Task: estimate the r2SCAN+rVV10 result for the etch step (*O)2(*S)SiF + HCl(g) → (*O)2SiClF + *SH (HCl breaking the Si-S back bond; S in place of one of the site's O neighbours) on α-cristobalite SiO2 cut along the (101) plane and hydroxylated to 4.9 Q³ Si–OH groups per nm² (1.63 nm² supercell).
Answer: r(Si–Cl) (newly formed bond, product) 2.04 Å and r(S–H) (newly formed bond, product) 1.34 Å

Task: estimate the r2SCAN+rVV10 result for the etch step (*Si)SiCl3 → *SiCl + SiCl2(g) (SiCl2 leaving; once the site has reacted with 2 Cl2) on silicon (100)-(2×1) with a single chlorine on each dimer atom (surface unit cell of 1.18 nm²) (remark: includes the strain of a crowded layer).
Answer: length of the Si–Cl bond formed in the reaction, in the product geometry 2.12 Å

Q: What does r2SCAN+rVV10 give for the etch step (*Ge)(*Si)SiCl2 + HCl(g) → (*Si)SiCl3 + *GeH (HCl breaking the Si-Ge back bond; once the site has reacted with 1 HCl) on Si0.5Ge0.5(100)(2×1) with one Cl per dimer atom (surface unit cell of 1.22 nm²) (remark: includes the strain of a crowded layer; one random arrangement of the alloy; other bonds change too)?
A: The length of the Si–Cl bond formed in the reaction, in the product geometry is 2.05 Å and the length of the Ge–H bond formed in the reaction, in the product geometry is 1.74 Å.

Q: What does r2SCAN+rVV10 give for the etch step (*N)2(*NH)SiF + HCl(g) → (*N)(*NH)SiClF + *NH (HCl breaking the Si-N back bond (to *N)) on β-Si3N4(0001) with a mixed termination of 6.0 OH nm⁻² and 6.0 NH nm⁻² (1.50 nm² supercell) (remark: the surface is metastable, as it has a lower form)?
A: The r(Si–Cl) (newly formed bond, product) is 2.37 Å and the r(N–H) (newly formed bond, product) is 1.01 Å.